DFT results

1. SnSi6 (P-3m1): r2SCAN mean atomic volume 21.5 A^3/atom
2. beryllium chromite (BeCr2O4) (Fd-3m), (3 1 0)-oriented surface: r2SCAN (remark: may be polar) surface energy 1.99 J/m^2
3. W3V3Sr4Ba2O18 (R-3): r²SCANh mean atomic volume 12.9 A^3/atom
4. CrZnN2 (Pna21): r2SCAN net spin moment 0.50 μB/atom
5. Ni6Mg2Si5 (Pm-3): r2SCAN net spin moment 0.00 μB/atom
6. SnNiLa2S6 (P21/c): r²SCAN+rVV10 energy above the convex hull of competing phases 46 meV atom⁻¹
7. Fe4CoSiB2 (I4/mcm), (103) surface: r2SCAN surface energy 2.35 J/m^2
8. titanite-type CaSi2O5: HSE06 calculated lowest direct bandgap 7.19 eV
9. HfSb (1 1 0) surface (P213): PBEsol WF 4.49 eV
10. ordered BaSr0.5Ca0.5VWO6 (R-3): HSE06 mean atomic volume 12.7 A^3/atom
11. Pd5Ge (C2/m): isotropic Eliashberg theory in r²SCAN Tc obtained from the isotropic Eliashberg equations with the r²SCAN functional 0.0 K
12. Ru7C (R-3m), compare: elements: BEEF-vdW energy of formation ΔEf at the BEEF-vdW level 0.098 eV/atom, formation energy uncertainty from the BEEF-vdW ensemble 0.020 eV/atom
13. CuBiO2F (Cc): r²SCAN+rVV10 net spin moment 0.00 μB/atom
14. CrCuSrF6 (P-1): r²SCAN+U enthalpy of formation -3.04 eV/atom
15. AuCuAgNaS2 (P21/c): r2SCAN enthalpy of formation -0.48 eV/atom
16. Zn2MnTi3N (Fd-3m): PBEsol B0 155 GPa